1. Ca (calcium), slab cut parallel to the (0001) plane, ca. 13 Å thick, outermost calcium exchanged for lanthanum: HSE06 hybrid DFT work function 2.90 eV
2. (1 0 1) Y8InSe4 surface (I4/m, No. 87), film thickness 3.8 Å: DFT (PBEsol) work function 3.15 eV
3. Hf5Mn4Fe (P4/mmm), (110) surface, 8.8 Å film: DFT (PBEsol) work function 4.40 eV
4. Pt2NiAg, slab cut parallel to the (11-20) plane, with a thickness of about 8 Å: r2SCAN meta-GGA work function 4.64 eV
5. (1 0 0) SrAu2ZnSn surface (I-4m2, No. 119), film thickness 11.0 Å: HISS work function 3.93 eV
6. CoPdAs6 (C2/m), (100) surface, 8.4 Å film: DFT-LDA work function 4.86 eV
7. (1 1 0) CrCo5Al4 surface (P4/mmm, No. 123), film thickness 6.0 Å: DFT (PBEsol) work function 4.87 eV
8. RuIn3, slab cut parallel to the (100) plane, ca. 7 Å thick, outermost indium exchanged for lead: HSE06 hybrid DFT (remark: doubtful: this k-mesh is coarse for a metal) work function 4.11 eV
9. La2Zn3Al6 (P-62m), (10-10) surface, 13.4 Å film: DFT (PBEsol) work function 3.78 eV
10. (1 0 0) Sc2Ni2Si surface (Immm, No. 71), film thickness 7.8 Å: SOGGA work function 3.93 eV
11. Ta5Ru, slab cut parallel to the (010) plane, roughly 14 Å in thickness, a {110} face of the cubic parent, outermost tantalum substituted with hafnium: DFT-LDA work function 4.73 eV
12. CaIrO3 (R-3), (0001) surface, 19.4 Å film: HSE06 hybrid DFT work function 5.19 eV
13. SrGe2As2, neutral Sr vacancy (VSr) in a sheet, 35-atom supercell: r2SCAN meta-GGA (remark: doubtful) work function 4.95 eV
14. (0 1 0) TiNbRu3Al surface (Amm2, No. 38), film thickness 6.4 Å: r2SCAN meta-GGA work function 4.58 eV
15. (11-20) Ba3SnN surface (P6_3/mmc, No. 194), film thickness 15.1 Å: rev-vdW-DF2 work function 2.37 eV
16. (1 0 0) YMn2B2 surface (I4/mmm, No. 139), film thickness 5.1 Å: DFT (PBEsol) work function 4.02 eV
17. Ba3Au4, slab cut parallel to the (010) plane, ca. 12 Å thick, outermost gold exchanged for copper: r2SCAN meta-GGA work function 2.46 eV
18. Ti3FeIr2 (P4/mmm), (110) surface, 10.3 Å film: DFT-LDA work function 4.64 eV
19. WReO6 (Amm2, No. 38), freestanding sheet, 1-layer: rev-vdW-DF2 (remark: doubtful) work function 6.03 eV
20. Ca2Rh2Sb (C2/c), (100) surface, 14.4 Å film: HSE06 hybrid DFT work function 3.24 eV
21. (1 0 0) NpFe2Ge2 surface (I4/mmm, No. 139), film thickness 4.0 Å: TM work function 4.41 eV
22. ZrTaC2 (Pmmn), (010) surface, 9.1 Å film: mBEEF work function 3.57 eV
23. (1 1 0) Ir8Co surface (I4/mmm, No. 139), film thickness 11.4 Å: r2SCAN+rVV10 work function 5.68 eV
24. RuPt (P-6m2), (11-20) surface, 6.9 Å film: WC work function 5.11 eV